Calculated properties

Dion–Jacobson CsLaO₇Ta₂
functional: DFT-r2SCAN
ρ_calc: 7.15 g/cc
signed distance to the hull of all other phases (positive above): 1 meV atom⁻¹
cohesive energy per atom: 6.89 eV per atom

AgCuSe (space group #12)
functional: r²SCAN+rVV10
ρ_calc: 7.26 g/cc
cohesive energy per atom: 3.45 eV per atom
total DOS at the Fermi energy: 0.076 per eV per atom
experiment: AgCuSe (orthorhombic): density = 7.885 g/cm³ (293 K, X-ray diffraction)

Ge₂Ni₆Si (space group #189)
functional: DFT-PBE
ρ_calc: 8.14 g/cc
signed distance to the hull of all other phases (positive above): -12 meV atom⁻¹
cohesive energy per atom: 4.90 eV per atom
total DOS at the Fermi energy: 0.29 per eV per atom

Al₂Pt₃Sr (space group #191)
functional: DFT-r2SCAN
ρ_calc: 11.03 g/cc
signed distance to the hull of all other phases (positive above): -37 meV atom⁻¹
cohesive energy per atom: 5.44 eV per atom
total DOS at the Fermi energy: 0.22 per eV per atom

LaLu₂Pt₂ (space group #62)
functional: DFT-PBEsol
ρ_calc: 12.14 g/cc
total DOS at the Fermi energy: 0.73 per eV per atom

Al₄CaLa (space group #216)
functional: DFT-r2SCAN
ρ_calc: 3.63 g/cc
cohesive energy per atom: 3.83 eV per atom
total DOS at the Fermi energy: 0.61 per eV per atom

La2GeI2 (space group P-3m1)
functional: DFT-r2SCAN
ρ_calc: 5.10 g/cc
signed distance to the hull of all other phases (positive above): -25 meV atom⁻¹
cohesive energy per atom: 4.36 eV per atom

Rb6SnI10 (space group P-31c)
functional: r²SCAN+rVV10
ρ_calc: 4.50 g/cc
signed distance to the hull of all other phases (positive above): 18 meV atom⁻¹
cohesive energy per atom: 2.68 eV per atom

B₂O₃ (space group #199)
functional: DFT-r2SCAN
ρ_calc: 0.53 g/cc
signed distance to the hull of all other phases (positive above): 38 meV atom⁻¹
cohesive energy per atom: 6.69 eV per atom
experiment: B2O3 (amorphous): density = 1.84 g/cm³ (glass, relative density); B2O3 (phase not stated): cohesive energy = 3145.7 kJ/mol (298 K, standard enthalpy of atomisation)

KMn₃O₄ (space group #82)
functional: r²SCAN+U
ρ_calc: 4.09 g/cc
signed distance to the hull of all other phases (positive above): 141 meV atom⁻¹

As₃Co₃Ge₄Na₂Ni₉ (space group #174)
functional: DFT-PBEsol
ρ_calc: 7.73 g/cc
total DOS at the Fermi energy: 0.66 per eV per atom

Ag₅BiSe₄ (space group #13)
functional: r²SCAN+D4
ρ_calc: 7.85 g/cc
signed distance to the hull of all other phases (positive above): 42 meV atom⁻¹

LaMnO3 (space group P21/c)
functional: r²SCAN+U
ρ_calc: 6.60 g/cc
signed distance to the hull of all other phases (positive above): -36 meV atom⁻¹
experiment: LaMnO3 (Pnma): density = 6600 kg/m³, or 6.6 g/cm³ (298 K, from lattice constants)

BBe₂BrO₃ (space group #5)
functional: r²SCAN+rVV10
ρ_calc: 2.82 g/cc
cohesive energy per atom: 5.96 eV per atom

BaI₂ (space group #64)
functional: DFT-PBE
ρ_calc: 3.61 g/cc
signed distance to the hull of all other phases (positive above): 31 meV atom⁻¹
cohesive energy per atom: 3.30 eV per atom
experiment: BaI2 (C23, Pnma): density = 5.15 g/cm³; BaI2 (Pnma): cohesive energy = 236.3 kcal/mol

Cl₅FeOZn₂ (space group #38)
functional: r²SCAN+U+rVV10
ρ_calc: 3.21 g/cc
signed distance to the hull of all other phases (positive above): 52 meV atom⁻¹